Computed values

| formula | symmetry | system | theory | remark | principal ¹³⁹La hyperfine coupling of smallest magnitude [MHz] | intermediate-magnitude principal value of the ¹³⁹La hyperfine tensor [MHz] | largest-magnitude principal value of the HFC tensor A(¹³⁹La) [MHz] |
|---|---|---|---|---|---|---|---|
| hexagonal La₂O₃ | P3̄m1 | Sr on the La site neighboring the O vacancy, charge 0, spin 1/2, on the O site with 6 La at a mean 2.73 Å, about Cs symmetry, nucleus: La with 7 O at 2.35 to 2.73 Å, 3.82 Å from the atom with the most spin, mean of 2 alike | HSE | the isotropic part lacks core polarization | 10.8 | 10.9 | 11.4 |